Crystal & Symmetry & Theory & Result & lab value \\
\hline
Zr$_6$ON & R32, No. 155 & r²SCAN & mass density 6.61 g/cc; signed distance to the hull of all other phases (positive above) 6 meV/atom; cohesive energy E$_c$ 6.50 eV/atom; electronic density of states at the Fermi level N(E$_F$) 0.72 per eV per atom & - \\
MgTeO$_4$ & P2/c, No. 13 & r²SCAN & mass density 5.46 g/cc; signed distance to the hull of all other phases (positive above) -54 meV/atom; cohesive energy E$_c$ 4.34 eV/atom & - \\
intermetallic Sc$_2$CoCuSn$_2$ & P3m1, No. 156 & r²SCAN & mass density 6.58 g/cc; signed distance to the hull of all other phases (positive above) 40 meV/atom; cohesive energy E$_c$ 4.34 eV/atom; electronic density of states at the Fermi level N(E$_F$) 0.44 per eV per atom & - \\
BaMn2O(PO4)2 & C2 & r2SCAN+U & mass density 4.03 g/cc; signed distance to the hull of all other phases (positive above) 31 meV/atom & - \\
CH$_2$ON$_4$ & P4$_1$2$_1$2, No. 92 & r2SCAN+rVV10 & mass density 1.81 g/cc; signed distance to the hull of all other phases (positive above) 272 meV/atom; cohesive energy E$_c$ 4.48 eV/atom & - \\
Ca$_2$Ga$_2$SiO$_6$(OH)$_2$ & I$\bar{4}$2m, No. 121 & r²SCAN & mass density 3.53 g/cc; signed distance to the hull of all other phases (positive above) -1 meV/atom; cohesive energy E$_c$ 5.28 eV/atom & - \\
1T-ZrSe2 & P-3m1 & vdW-DF3-opt2 & mass density 5.54 g/cc; signed distance to the hull of all other phases (positive above) -85 meV/atom & density 5.47 g/cm³ \\
Heusler Pd2MnGe & Fm-3m & r²SCAN & mass density 9.55 g/cc; signed distance to the hull of all other phases (positive above) 63 meV/atom; cohesive energy E$_c$ 4.25 eV/atom; electronic density of states at the Fermi level N(E$_F$) 0.41 per eV per atom & - \\
BeCdSi$_2$Sb$_4$ & I$\bar{4}$, No. 82 & r²SCAN & mass density 5.04 g/cc; signed distance to the hull of all other phases (positive above) 79 meV/atom; cohesive energy E$_c$ 3.00 eV/atom & - \\
ScCrOSe2 & Pnma & r²SCAN & mass density 5.18 g/cc; signed distance to the hull of all other phases (positive above) 128 meV/atom; cohesive energy E$_c$ 4.98 eV/atom & - \\
sodium lithium zinc oxide NaLiZn$_3$O$_4$ & Cm, No. 8 & r²SCAN & mass density 4.71 g/cc; signed distance to the hull of all other phases (positive above) 10 meV/atom; cohesive energy E$_c$ 3.72 eV/atom & - \\
potassium samarium boride KSmB$_{12}$ & Fm$\bar{3}$m, No. 225 & PBEsol & mass density 3.72 g/cc; signed distance to the hull of all other phases (positive above) -45 meV/atom; electronic density of states at the Fermi level N(E$_F$) 0.07 per eV per atom & - \\
intermetallic Sr$_3$MgIn & Cmcm, No. 63 & LDA & mass density 3.83 g/cc; signed distance to the hull of all other phases (positive above) 22 meV/atom; electronic density of states at the Fermi level N(E$_F$) 0.67 per eV per atom & - \\
rhombohedral Mn$_5$Al$_8$ & - & r²SCAN & mass density 4.33 g/cc; signed distance to the hull of all other phases (positive above) 107 meV/atom; cohesive energy E$_c$ 3.63 eV/atom; electronic density of states at the Fermi level N(E$_F$) 0.41 per eV per atom & - \\
Mg7Tl2 & P-31m & r²SCAN & mass density 4.59 g/cc; cohesive energy E$_c$ 1.79 eV/atom; electronic density of states at the Fermi level N(E$_F$) 0.35 per eV per atom & - \\
strontium tantalum oxide Sr$_5$Ta$_4$O$_{15}$ & P$\bar{3}$m1, No. 164 & r²SCAN & mass density 7.27 g/cc; signed distance to the hull of all other phases (positive above) 14 meV/atom; cohesive energy E$_c$ 6.79 eV/atom & - \\
potassium aluminum fluoride K$_2$AlF$_5$ & P4/mmm, No. 123 & r²SCAN & mass density 2.59 g/cc; signed distance to the hull of all other phases (positive above) 10 meV/atom; cohesive energy E$_c$ 4.73 eV/atom & K2AlF5 (K2AlF5-2, orthorhombic Pbcn): density 2.959 g/cm³ (single crystal, 293 K, X-ray density, single-crystal X-ray diffraction) \\
intermetallic YAl & Cmcm, No. 63 & r²SCAN & mass density 3.88 g/cc; cohesive energy E$_c$ 4.32 eV/atom; electronic density of states at the Fermi level N(E$_F$) 0.635 per eV per atom & density 3.921 g/cm³ (X-ray density) \\
SrHgAl & Imm2 & r²SCAN & mass density 6.65 g/cc; signed distance to the hull of all other phases (positive above) -14 meV/atom; cohesive energy E$_c$ 2.41 eV/atom; electronic density of states at the Fermi level N(E$_F$) 0.41 per eV per atom & - \\
Ruddlesden-Popper Sr$_3$Fe$_2$O$_6$ & I4/mmm, No. 139 & r²SCAN & mass density 5.18 g/cc; signed distance to the hull of all other phases (positive above) -25 meV/atom; cohesive energy E$_c$ 5.41 eV/atom & - \\
Li$_2$Tl$_2$GeTe$_4$ & Fmm2, No. 42 & r2SCAN+rVV10 & mass density 6.39 g/cc; signed distance to the hull of all other phases (positive above) 21 meV/atom; cohesive energy E$_c$ 2.98 eV/atom & - \\
MnGa4 & Im-3m & r²SCAN & mass density 6.39 g/cc; signed distance to the hull of all other phases (positive above) -37 meV/atom; cohesive energy E$_c$ 3.05 eV/atom; electronic density of states at the Fermi level N(E$_F$) 0.22 per eV per atom & - \\
Zr2O(AsO4)2 & C2/m & r²SCAN & mass density 4.25 g/cc; signed distance to the hull of all other phases (positive above) -18 meV/atom; cohesive energy E$_c$ 5.74 eV/atom & - \\
Ag2HgGeSeS3 & Pmn21 & r²SCAN & mass density 5.78 g/cc; signed distance to the hull of all other phases (positive above) 10 meV/atom; cohesive energy E$_c$ 2.95 eV/atom & - \\
intermetallic CaMgAl$_4$ & F$\bar{4}$3m, No. 216 & r²SCAN & mass density 2.39 g/cc; signed distance to the hull of all other phases (positive above) 25 meV/atom; cohesive energy E$_c$ 3.19 eV/atom; electronic density of states at the Fermi level N(E$_F$) 0.41 per eV per atom & - \\
La3AlSi2 & Cmcm & r2SCAN+rVV10 & mass density 5.17 g/cc; signed distance to the hull of all other phases (positive above) 2 meV/atom; cohesive energy E$_c$ 5.07 eV/atom; electronic density of states at the Fermi level N(E$_F$) 0.39 per eV per atom & - \\
antifluorite Na$_2$O & - & r²SCAN & mass density 2.48 g/cc; signed distance to the hull of all other phases (positive above) -383 meV/atom; cohesive energy E$_c$ 3.02 eV/atom & density 2.36 g/cm³, cohesive energy 210 kcal/mol (298 K) \\
yttrium rhodium oxide Y$_3$RhO$_6$ & R$\bar{3}$, No. 148 & r²SCAN & mass density 5.66 g/cc; signed distance to the hull of all other phases (positive above) 32 meV/atom; cohesive energy E$_c$ 6.61 eV/atom & - \\
intermetallic K$_2$Ga$_3$ & I4/mmm, No. 139 & r²SCAN & mass density 3.49 g/cc; signed distance to the hull of all other phases (positive above) -22 meV/atom; cohesive energy E$_c$ 2.27 eV/atom & - \\
Ge$_2$AsTe$_4$ & C2/m, No. 12 & r2SCAN+rVV10 & mass density 6.19 g/cc; signed distance to the hull of all other phases (positive above) 80 meV/atom; cohesive energy E$_c$ 2.97 eV/atom; electronic density of states at the Fermi level N(E$_F$) 0.32 per eV per atom & - \\
intermetallic Li$_3$CaGa$_2$ & C2/m, No. 12 & PBEsol & mass density 2.94 g/cc; signed distance to the hull of all other phases (positive above) 25 meV/atom; electronic density of states at the Fermi level N(E$_F$) 0.36 per eV per atom & - \\
Nb7Mo5 & Cmmm & r²SCAN & mass density 9.26 g/cc; signed distance to the hull of all other phases (positive above) 39 meV/atom; cohesive energy E$_c$ 6.18 eV/atom; electronic density of states at the Fermi level N(E$_F$) 0.70 per eV per atom & - \\